{"compound": "a Ge vacancy near the interface of pseudomorphic Si0.75Ge0.25 on Si(001)", "system": "0.7 Å into the Si0.75Ge0.25 from interface 1, at a site bonded to 4 Si", "method": "TASK", "remark": "one site in one model; the defect moves or rebonds away from this site; a nearby site is lower; a lower state of another sort isn't counted; the same calculation in HSE06 missed its lab check", "thermodynamic charge transition level ε(0/-1) referenced to the Si0.75Ge0.25 valence band maximum [eV]": 0.05}
{"compound": "O vacancy near the interface of SiO2 on Si0.75Ge0.25(110) strained to Si", "system": "0.6 Å into the amorphous SiO2 from interface 2, at a site bonded to 2 Si", "method": "HISS", "remark": "one site in one model; one charge is only metastable; not converged with the cell's size; the same calculation in HSE06 missed its lab check", "thermodynamic charge transition level ε(+2/+1) referenced to the Si0.75Ge0.25 valence band maximum [eV]": -0.19, "thermodynamic charge transition level ε(+2/0) referenced to the Si0.75Ge0.25 valence band maximum [eV]": -1.48}
{"compound": "Si vacancy near the interface of HfO2/SiO2 on Si0.75Ge0.25(001) strained to Si", "system": "7.3 Å into the Si0.75Ge0.25 from interface 1, the upper (001) face of Si0.75Ge0.25 against SiO2, at a site bonded to 2 Ge + 2 Si", "method": "DFT-HSE06", "remark": "one site in one model; one charge is only metastable; not converged with the cell's size; a charge may be bound only by the small cell; an unsure charge correction; this method missed its lab check", "thermodynamic charge transition level ε(-2/-4) referenced to the Si0.75Ge0.25 valence band maximum [eV]": -0.50, "conduction band minimum of Si0.75Ge0.25 minus the (-2/-4) charge transition level [eV]": 1.42, "ε(-2/-4) − E_VBM, a-SiO2 [eV]": 3.74, "(-2/-4) charge transition level below the CBM of amorphous SiO2 [eV]": 3.73, "ε(-2/-4) − E_VBM, a-HfO2 [eV]": 2.98, "(-2/-4) charge transition level below the CBM of amorphous HfO2 [eV]": 2.58}